| Crystal | Case | Functional | Remark | Initial-state Zn 1s core-level shift (CLS) from the mean Zn binding energy in the defect-free film [eV] | Initial-state zinc 1s core-electron binding energy minus that of the same atom without the defect [eV] |
|---|---|---|---|---|---|
| indium zinc oxide (amorphous, 2 In per 1 Zn) | Zn atom (bonded to 4 O; 2.18 Å from the defect) at interstitial H (charge -1; as a hydroxyl; nearest metals Zn at 2.2 Å, In at 2.6 Å, Zn at 2.9 Å, In at 3.1 Å and In at 3.1 Å) | r2SCAN | not checked against measurements; a learned potential made the glass; the structure isn't a minimum in HSE06; it may ionize in a larger cell; metals trap two of the electrons, and in HSE06 such forms are almost never as stable as charge +1; includes a lasting rearrangement of the glass; without the cell's charged background, about 0.2 eV higher per unit of positive charge; with the core hole its sign may differ | 0.19 | 0.11 |
| amorphous phase of In-Ga-Zn-O with 1:1:2 cation stoichiometry | Zn atom (bonded to 4 O; 3.06 Å from the defect) at interstitial H (charge +1; as a hydroxyl; nearest metals Zn at 2.5 Å, Zn at 2.6 Å, In at 2.7 Å, In at 2.8 Å and Ga at 2.9 Å) | r2SCAN | not checked against measurements; a learned potential made the glass; includes a lasting rearrangement of the glass; without the cell's charged background, about 0.2 eV higher per unit of positive charge; with the core hole its sign may differ | -0.21 | -0.14 |
| amorphous phase of In-Ga-Zn-O with 2:1:1 cation stoichiometry | Zn atom (bonded to 3 O; to 5 O without the defect; 2.40 Å from the defect) at an O vacancy holding one H (charge -1; as H on metal; the missing O was bonded to 2 Ga and 1 Zn; nearest metals Ga at 1.7 Å, Ga at 1.9 Å, Zn at 2.4 Å, Ga at 2.6 Å and Ga at 3.7 Å) | r2SCAN | not checked against measurements; a learned potential made the glass; the structure isn't a minimum in HSE06; metals trap two of the electrons, and in HSE06 such forms are almost never as stable as charge +1; without the cell's charged background, about 0.2 eV higher per unit of positive charge; with the core hole its sign may differ | 1.14 | 0.85 |
| amorphous InGaZnO4 (a-InGaZnO4) | Zn atom (bonded to 4 O; 2.78 Å from the defect) at an O vacancy holding two H (charge +2; as one H on metal and a hydroxyl; the missing O was bonded to 1 In, 1 Ga and 1 Zn; nearest metals Zn at 1.9 Å, Ga at 2.0 Å, In at 2.5 Å, Ga at 2.7 Å and Ga at 3.1 Å) | r2SCAN | not checked against measurements; a learned potential made the glass; without the cell's charged background, about 0.2 eV higher per unit of positive charge; with the core hole its sign may differ | 0.15 | 0.31 |